compound; space group; case; method; remark; result; experimental value
Fe6CoNi5; No. 123; Ir_{Co} center, 1 in every 4 substituted; PET-OMat-S (machine-learned potential); -; substitution energy -0.08 eV; -
CuAsSe2; Pnma; sheet, 1 layer; r2SCAN+rVV10; -; E_f -0.03 eV per atom; -
CsRb4I5; Immm; -; DFT-PBEsol; -; "Debye temperature derived from elastic moduli 105.8 K; directionally averaged hole effective mass (harmonic mean) 1.076 m_e"; -
Si8C2Sn5Ge; No. 38; -; optB88-vdW; doubtful: it includes the strain energy of another functional's geometry; Si4CGe3–Si4CSn3 mixing energy (Pmm2 endmembers as reference) 29.07 meV per atom; -
CdZn2O3; No. 119; Fe_{Zn} center, 1 in every 10 substituted; HSEsol; doubtful: the moment doesn't fit the electron count, so bands are partly filled on this k-mesh; "theoretical widest band gap in the vicinity of the Fermi level 1.335 eV; theoretical HOMO-LUMO gap 0.000 eV; net spin magnetic moment per cell 4.5 μ_B; largest local magnetic moment (spin contribution) 3.939 μ_B"; -
In3Al3N4As2; No. 8; Vac_{N}^0 center (next to 3 Al), 36-atom supercell, referenced to the pure elements; r2SCAN+D4; -; defect formation enthalpy ΔH_f 0.75 eV; -
HoPd2Si2; No. 139; -; HSE12; -; theoretical band-gap energy 0.00 eV; -
AuPd4Sn; No. 6; -; DFT-HSE06; -; average volume per atom 16.2 Å³/atom; -
Ca2Pd2Au3; No. 12; (001) surface, slab thickness = 19.2 Å; OFR2; doubtful: it includes the strain energy of another functional's geometry; surface energy γ 1.17 J/m2; -
In2GaAlTe4; I-42m; -; DFT (LDA); -; theoretical HOMO-LUMO gap 0.000 eV; -
Ba3Sc2NbO9; No. 164; Vac_{Sc}^0 center, 30-site supercell; DFT-r2SCAN; -; DOS within ~0.4 eV of E_F 0.869 states/eV per atom; -
Ba2MgAu6Al; No. 166; (11-20) surface, slab thickness = 10.3 Å; DFT-HSE06; -; DOS within ~0.2 eV of E_F 0.338 states/eV per atom; -
Ba2RuO2Se2; No. 12; As_{Se} center, As doping level: 25%; optPBE-vdW; -; "net spin magnetic moment per cell 3 μ_B; largest local magnetic moment (spin contribution) 1.341 μ_B"; -
TaNbC2; P2/m; neutral C vacancy (site 3 of 4), 24-atom cell; DFT-r2SCAN; -; DOS within ~0.4 eV of E_F 0.335 states/eV per atom; -
Cd4SSe3; Amm2; neutral S interstitial, 32-atom cell; DFT-HSE06; -; "theoretical widest band gap in the vicinity of the Fermi level 1.599 eV; theoretical HOMO-LUMO gap 1.599 eV"; -
B1 CaO; -; Pd_{Ca} center, 1 in every 16 substituted; DD-r2SCANH; doubtful; theoretical widest band gap in the vicinity of the Fermi level 4.541 eV; undoped CaO (Fm-3m): band gap 7.0 eV
La2PtSi2; No. 12; -; DFT-PBEsol; -; "cell parameter a 11.10 Å; unit cell dimension b 4.276 Å; c-axis lattice parameter 10.93 Å; crystallographic density D_x 7.732 g cm⁻³; mean nearest-neighbour distance 2.690 Å; conventional unit cell angle β 118.8 deg"; -
YFeF6; -; Co substituting for Fe in a sheet, 16.7% Co; HSE12; -; "theoretical widest band gap in the vicinity of the Fermi level 4.818 eV; theoretical HOMO-LUMO gap 4.818 eV; net spin magnetic moment per cell 29 μ_B; largest local magnetic moment (spin contribution) 4.399 μ_B"; -
Y2IrGe; No. 11; (010) surface, slab thickness = 8.2 Å; DFT-PBEsol; -; DOS within ~0.2 eV of E_F 0.800 states/eV per atom; -
TiTa2Mo6; P-31m; -; BEEF-vdW; -; DOS within ~0.2 eV of E_F 0.720 states/eV per atom; -
SrInP; No. 156; Zn_{In} center, 1 in every 9 substituted; DFT-HSE06; doubtful: it includes the strain energy of another functional's geometry; substitution energy 0.72 eV; -
Zr4C2SbS; No. 187; -; DFT-r2SCAN; -; "cell parameter a 3.438 Å; c-axis lattice parameter 13.11 Å"; -
La2Pd4Ga3Si; No. 21; Si_{Ga}^0 center (4-fold site), 30-site supercell; DFT-HSE06; -; DOS within ~0.4 eV of E_F 0.459 states/eV per atom; -
Pt2SSe2Te; No. 4; two-dimensional crystal, 2 layers thick; rVV10; -; electron band mass 0.60 m_e; -